Simulation summary

At the optB88-vdW level, the (100) Pd₄Au₂Cu₅ surface (#12) (19.2 Å thick film) (remark: doubtful: it includes the strain energy of another functional's geometry) shows a surface energy of 1.81 J/m².
At the r²SCAN level, the (11-20) Sc₃Sb₂S surface (#164) (3.9 Å thick film) shows a surface energy of 0.87 J/m².
According to SevenNet-l3i5 (machine-learned potential), the (010) CaLa₂HfO₆ surface (#14) (9.0 Å thick film) has a surface energy of 0.92 J/m².
At the r²SCAN level, the (010) surface of Fe2Pt2Pd5 (C2/m) (3.8 Å film) shows a surface energy of 1.88 J/m².